Relaxed structures from a DFT study of Ni(tmeda) adsorbed on Al-terminated Ni2Al3(10-11)

They can include metastable forms and reference structures, such as a clean host or a free molecule. Learned potentials proposed many of the starting structures, and made any amorphous part.

A slab (Al60C6H16N2Ni31), relaxed in rev-vdW-DF2 with the first 50 atoms held:
115
Lattice="11.7163 0 0 -5.5533 10.3166 0 0 0 27.5" pbc="T T F"
Al 5.361 1.13 6
Al 1.908 3.193 6
Al -1.546 5.256 6
Al 6.716 7.32 6
Al 3.262 9.383 6
Al 2.685 0.572 6.108
Al 8.154 1.882 6.054
Al -0.769 2.635 6.108
Al 4.7 3.946 6.054
Al 7.493 4.698 6.108
Al 1.246 6.009 6.054
Al 4.039 6.762 6.108
Al -2.208 8.072 6.054
Al 0.585 8.825 6.108
Al 6.055 10.136 6.054
Ni 9.837 0.777 7.418
Ni 6.383 2.841 7.418
Ni 2.929 4.904 7.418
Ni -0.524 6.967 7.418
Ni -3.978 9.031 7.418
Ni 7.162 0.221 7.528
Ni 3.708 2.284 7.528
Ni 0.254 4.348 7.528
Ni -3.2 6.411 7.528
Ni 5.063 8.474 7.528
Al 2.598 0.427 8.839
Al -0.856 2.49 8.839
Al 7.407 4.553 8.839
Al 3.953 6.617 8.839
Al 0.499 8.68 8.839
Al 5.391 1.179 8.892
Al 8.184 1.932 8.946
Al 1.937 3.243 8.892
Al 4.73 3.995 8.946
Al -1.517 5.306 8.892
Al 1.276 6.059 8.946
Al 6.746 7.369 8.892
Al -2.178 8.122 8.946
Al 3.292 9.433 8.892
Al 6.085 10.185 8.946
Ni 7.074 0.074 10.257
Ni 3.62 2.138 10.257
Ni 0.166 4.201 10.257
Ni -3.287 6.264 10.257
Ni 4.975 8.328 10.257
Ni 0.945 1.582 10.366
Ni 9.207 3.645 10.366
Ni 5.753 5.708 10.366
Ni 2.299 7.771 10.366
Ni -1.155 9.835 10.366
Al 8.088 1.799 11.637
Al 4.643 3.854 11.645
Al 1.204 5.913 11.637
Al -2.26 7.986 11.635
Al 6.003 10.051 11.625
Al 2.607 0.439 11.7
Al -0.843 2.514 11.71
Al 7.412 4.568 11.701
Al 3.969 6.637 11.716
Al 0.513 8.7 11.709
Al 5.401 1.201 11.837
Al 1.949 3.261 11.834
Al -1.493 5.346 11.762
Al 6.767 7.403 11.781
Al 3.313 9.473 11.762
Ni 9.868 0.861 13.246
Ni 0.823 1.389 13.173
Ni 6.433 2.928 13.247
Ni 9.109 3.46 13.172
Ni 2.975 4.99 13.247
Ni 5.634 5.506 13.221
Ni 2.186 7.595 13.178
Ni -1.262 9.641 13.178
Ni -0.471 7.04 13.252
Ni -3.931 9.11 13.272
Al 2.736 0.657 14.414
Al 7.985 1.637 14.417
Al 4.505 3.63 14.414
Al 7.558 4.759 14.44
Al 1.108 5.75 14.417
Al -2.375 7.771 14.397
Al 5.856 9.84 14.37
Al -0.739 2.659 14.48
Al -1.521 5.21 14.463
Al 4.06 6.828 14.473
Al 6.695 7.29 14.497
Al 0.598 8.873 14.475
Al 3.212 9.379 14.464
Al 5.359 1.1 14.624
Al 1.866 3.173 14.612
Ni 3.601 2.136 16.059
H -4.224 10.015 16.748
H 5.805 4.603 16.777
H 3.566 5.234 16.98
H -1.995 9.35 16.964
H 0.773 1.293 17.334
H 6.379 3.017 17.365
C 1.416 0.431 17.563
C 5.718 3.865 17.589
N 2.819 0.875 17.684
N 4.322 3.395 17.69
C 3.443 4.574 17.85
C -1.878 9.997 17.846
H 2.389 4.272 17.887
H -0.82 10.279 17.905
H 6.038 4.352 18.532
H -4.478 10.263 18.5
H 3.707 5.135 18.769
H -2.169 9.428 18.753
C 2.923 1.744 18.876
H 5.078 1.826 18.85
H 2.068 2.435 18.858
C 4.222 2.516 18.876
H 2.838 1.14 19.802
H 4.309 3.115 19.806

A slab (Al60C6H16N2Ni31), relaxed in rev-vdW-DF2 with the first 50 atoms held:
115
Lattice="11.7163 0 0 -5.5533 10.3166 0 0 0 27.5" pbc="T T F"
Al 5.361 1.13 6
Al 1.908 3.193 6
Al -1.546 5.256 6
Al 6.716 7.32 6
Al 3.262 9.383 6
Al 2.685 0.572 6.108
Al 8.154 1.882 6.054
Al -0.769 2.635 6.108
Al 4.7 3.946 6.054
Al 7.493 4.698 6.108
Al 1.246 6.009 6.054
Al 4.039 6.762 6.108
Al -2.208 8.072 6.054
Al 0.585 8.825 6.108
Al 6.055 10.136 6.054
Ni 9.837 0.777 7.418
Ni 6.383 2.841 7.418
Ni 2.929 4.904 7.418
Ni -0.524 6.967 7.418
Ni -3.978 9.031 7.418
Ni 7.162 0.221 7.528
Ni 3.708 2.284 7.528
Ni 0.254 4.348 7.528
Ni -3.2 6.411 7.528
Ni 5.063 8.474 7.528
Al 2.598 0.427 8.839
Al -0.856 2.49 8.839
Al 7.407 4.553 8.839
Al 3.953 6.617 8.839
Al 0.499 8.68 8.839
Al 5.391 1.179 8.892
Al 8.184 1.932 8.946
Al 1.937 3.243 8.892
Al 4.73 3.995 8.946
Al -1.517 5.306 8.892
Al 1.276 6.059 8.946
Al 6.746 7.369 8.892
Al -2.178 8.122 8.946
Al 3.292 9.433 8.892
Al 6.085 10.185 8.946
Ni 7.074 0.074 10.257
Ni 3.62 2.138 10.257
Ni 0.166 4.201 10.257
Ni -3.287 6.264 10.257
Ni 4.975 8.328 10.257
Ni 0.945 1.582 10.366
Ni 9.207 3.645 10.366
Ni 5.753 5.708 10.366
Ni 2.299 7.771 10.366
Ni -1.155 9.835 10.366
Al 8.101 1.788 11.645
Al 4.658 3.848 11.637
Al 1.196 5.923 11.625
Al -2.259 7.985 11.634
Al 5.99 10.053 11.637
Al 2.609 0.449 11.709
Al -0.845 2.515 11.716
Al 7.417 4.565 11.701
Al 3.968 6.639 11.71
Al 0.506 8.693 11.699
Al 5.405 1.198 11.837
Al 1.962 3.281 11.762
Al -1.497 5.341 11.781
Al 6.77 7.409 11.762
Al 3.302 9.452 11.833
Ni 9.891 0.858 13.247
Ni 0.843 1.398 13.177
Ni 6.436 2.926 13.247
Ni 9.086 3.444 13.221
Ni 2.989 4.971 13.246
Ni 5.637 5.534 13.173
Ni 2.187 7.573 13.172
Ni -1.275 9.648 13.178
Ni -0.477 7.046 13.272
Ni -3.94 9.112 13.252
Al 7.969 1.56 14.412
Al 4.564 3.68 14.417
Al 7.517 4.786 14.439
Al 1.082 5.696 14.372
Al -2.395 7.78 14.395
Al 0.636 8.911 14.412
Al 5.893 9.892 14.418
Al 2.721 0.607 14.475
Al -0.722 2.682 14.475
Al 1.926 3.148 14.464
Al -1.56 5.222 14.496
Al 4.045 6.799 14.481
Al 6.662 7.321 14.464
Al 5.336 1.114 14.623
Al 3.264 9.337 14.612
Ni 7.08 0.058 16.057
H 8.241 3.161 16.766
H 0.478 7.217 16.752
H -1.185 8.85 16.939
H 9.83 1.472 16.999
H 6.561 2.941 17.334
H 2.136 7.504 17.356
C 7.616 2.747 17.571
C 1.068 7.651 17.573
N 7.842 1.292 17.684
N 0.776 9.094 17.683
C -0.685 9.267 17.826
H 4.604 0.013 17.88
C 9.29 1.058 17.863
H 3.958 10.301 17.904
H 7.889 3.261 18.515
H 0.798 7.123 18.509
H -1.053 8.739 18.729
H 6.078 1.234 18.809
H 9.653 1.553 18.787
C 7.09 0.806 18.862
H 2.484 9.186 18.891
C 1.47 9.613 18.882
H 7.559 1.178 19.797
H 0.96 9.266 19.803

A slab (Al60C6H16N2Ni31), relaxed in rev-vdW-DF2 with the first 50 atoms held:
115
Lattice="11.7163 0 0 -5.5533 10.3166 0 0 0 27.5" pbc="T T F"
Al 5.361 1.13 6
Al 1.908 3.193 6
Al -1.546 5.256 6
Al 6.716 7.32 6
Al 3.262 9.383 6
Al 2.685 0.572 6.108
Al 8.154 1.882 6.054
Al -0.769 2.635 6.108
Al 4.7 3.946 6.054
Al 7.493 4.698 6.108
Al 1.246 6.009 6.054
Al 4.039 6.762 6.108
Al -2.208 8.072 6.054
Al 0.585 8.825 6.108
Al 6.055 10.136 6.054
Ni 9.837 0.777 7.418
Ni 6.383 2.841 7.418
Ni 2.929 4.904 7.418
Ni -0.524 6.967 7.418
Ni -3.978 9.031 7.418
Ni 7.162 0.221 7.528
Ni 3.708 2.284 7.528
Ni 0.254 4.348 7.528
Ni -3.2 6.411 7.528
Ni 5.063 8.474 7.528
Al 2.598 0.427 8.839
Al -0.856 2.49 8.839
Al 7.407 4.553 8.839
Al 3.953 6.617 8.839
Al 0.499 8.68 8.839
Al 5.391 1.179 8.892
Al 8.184 1.932 8.946
Al 1.937 3.243 8.892
Al 4.73 3.995 8.946
Al -1.517 5.306 8.892
Al 1.276 6.059 8.946
Al 6.746 7.369 8.892
Al -2.178 8.122 8.946
Al 3.292 9.433 8.892
Al 6.085 10.185 8.946
Ni 7.074 0.074 10.257
Ni 3.62 2.138 10.257
Ni 0.166 4.201 10.257
Ni -3.287 6.264 10.257
Ni 4.975 8.328 10.257
Ni 0.945 1.582 10.366
Ni 9.207 3.645 10.366
Ni 5.753 5.708 10.366
Ni 2.299 7.771 10.366
Ni -1.155 9.835 10.366
Al 4.657 3.868 11.63
Al 1.191 5.924 11.645
Al -2.252 7.981 11.645
Al 6.005 10.062 11.622
Al 2.6 0.426 11.685
Al 8.091 1.776 11.704
Al -0.838 2.519 11.718
Al 7.422 4.583 11.716
Al 3.958 6.625 11.699
Al 5.403 1.23 11.765
Al 1.964 3.278 11.779
Al -1.494 5.344 11.758
Al 6.765 7.41 11.778
Al 0.545 8.757 11.791
Al 3.328 9.466 11.767
Ni 9.864 0.883 13.242
Ni 0.838 1.389 13.191
Ni 6.466 2.92 13.242
Ni 9.107 3.481 13.17
Ni 5.632 5.523 13.201
Ni 2.176 7.59 13.175
Ni -1.25 9.64 13.186
Ni 2.993 4.979 13.268
Ni -0.482 7.034 13.25
Ni -3.938 9.121 13.263
Al 5.805 9.808 14.343
Al 2.801 0.697 14.385
Al 5.57 0.994 14.44
Al 4.53 3.565 14.368
Al 1.115 5.771 14.444
Al 4.081 6.91 14.423
Al -2.357 7.833 14.439
Al 3.05 9.486 14.445
Al -0.754 2.658 14.496
Al 1.86 3.189 14.491
Al 7.513 4.734 14.491
Al -1.553 5.232 14.453
Al 6.727 7.284 14.49
Al 8.121 1.822 14.699
Al 0.515 8.692 14.726
Ni 7.098 0.099 16.099
H 3.865 0.832 16.899
H 4.81 9.663 16.859
H 5.314 2.673 17.019
H 3.337 7.892 17.144
H 9.962 0.999 17.412
H -1.212 9.554 17.549
C 4.381 0.321 17.726
C 4.334 10.247 17.66
N 5.787 0.764 17.78
N 2.916 9.859 17.773
C 5.806 2.237 17.9
H 6.836 2.612 17.925
H 1.813 8.055 18.035
C 2.853 8.398 17.992
H 4.871 10.043 18.608
H 3.856 0.568 18.671
H 5.265 2.562 18.812
C 7.906 0.26 18.935
H 8.213 1.314 18.853
H 3.382 8.121 18.927
C 6.403 0.15 18.974
H 0.544 9.411 19
H 6.01 0.627 19.896
H 2.786 10.181 19.877

A slab (Al60C6H16N2Ni31), relaxed in rev-vdW-DF2 with the first 50 atoms held:
115
Lattice="11.7163 0 0 -5.5533 10.3166 0 0 0 27.5" pbc="T T F"
Al 5.361 1.13 6
Al 1.908 3.193 6
Al -1.546 5.256 6
Al 6.716 7.32 6
Al 3.262 9.383 6
Al 2.685 0.572 6.108
Al 8.154 1.882 6.054
Al -0.769 2.635 6.108
Al 4.7 3.946 6.054
Al 7.493 4.698 6.108
Al 1.246 6.009 6.054
Al 4.039 6.762 6.108
Al -2.208 8.072 6.054
Al 0.585 8.825 6.108
Al 6.055 10.136 6.054
Ni 9.837 0.777 7.418
Ni 6.383 2.841 7.418
Ni 2.929 4.904 7.418
Ni -0.524 6.967 7.418
Ni -3.978 9.031 7.418
Ni 7.162 0.221 7.528
Ni 3.708 2.284 7.528
Ni 0.254 4.348 7.528
Ni -3.2 6.411 7.528
Ni 5.063 8.474 7.528
Al 2.598 0.427 8.839
Al -0.856 2.49 8.839
Al 7.407 4.553 8.839
Al 3.953 6.617 8.839
Al 0.499 8.68 8.839
Al 5.391 1.179 8.892
Al 8.184 1.932 8.946
Al 1.937 3.243 8.892
Al 4.73 3.995 8.946
Al -1.517 5.306 8.892
Al 1.276 6.059 8.946
Al 6.746 7.369 8.892
Al -2.178 8.122 8.946
Al 3.292 9.433 8.892
Al 6.085 10.185 8.946
Ni 7.074 0.074 10.257
Ni 3.62 2.138 10.257
Ni 0.166 4.201 10.257
Ni -3.287 6.264 10.257
Ni 4.975 8.328 10.257
Ni 0.945 1.582 10.366
Ni 9.207 3.645 10.366
Ni 5.753 5.708 10.366
Ni 2.299 7.771 10.366
Ni -1.155 9.835 10.366
Al 8.103 1.795 11.635
Al 4.636 3.863 11.637
Al 1.193 5.915 11.645
Al -2.249 7.974 11.637
Al 6.005 10.049 11.626
Al 2.614 0.45 11.711
Al -0.849 2.503 11.699
Al 7.418 4.575 11.709
Al 3.964 6.642 11.717
Al 0.51 8.692 11.702
Al 5.415 1.219 11.762
Al 1.948 3.262 11.833
Al -1.503 5.325 11.836
Al 6.771 7.407 11.762
Al 3.311 9.468 11.78
Ni 0.833 1.383 13.172
Ni 9.088 3.458 13.179
Ni 2.983 4.984 13.247
Ni 5.651 5.525 13.177
Ni -0.471 7.053 13.247
Ni 2.178 7.571 13.22
Ni -3.92 9.097 13.246
Ni -1.271 9.66 13.173
Ni 9.885 0.857 13.271
Ni 6.423 2.922 13.252
Al 7.967 1.59 14.396
Al -0.718 2.721 14.413
Al 4.538 3.701 14.417
Al 1.062 5.687 14.412
Al -2.345 7.807 14.417
Al 0.609 8.912 14.441
Al 5.891 9.825 14.374
Al 2.691 0.609 14.482
Al 5.308 1.13 14.464
Al 7.53 4.736 14.473
Al 4.085 6.808 14.476
Al 6.732 7.276 14.464
Al 3.249 9.349 14.495
Al 1.909 3.146 14.61
Al -1.57 5.242 14.621
Ni 0.174 4.185 16.057
H 10.731 1.069 16.756
H 1.452 7.243 16.76
H 9.131 2.772 16.938
H 2.976 5.492 16.99
H -0.235 7.088 17.332
H 0.683 1.296 17.358
C -0.379 1.482 17.575
C 0.813 6.854 17.567
N -0.617 2.935 17.685
N 0.984 5.392 17.681
C 9.645 3.161 17.828
H 2.603 4.023 17.904
H 9.422 4.233 17.89
C 2.424 5.104 17.858
H 11.049 0.965 18.513
H 1.107 7.359 18.509
H 9.257 2.642 18.728
H -0.776 5.401 18.812
H 2.808 5.589 18.778
H 1.092 2.964 18.894
C 0.095 3.429 18.884
C 0.219 4.934 18.862
H -0.428 3.102 19.805
H 0.704 5.29 19.795
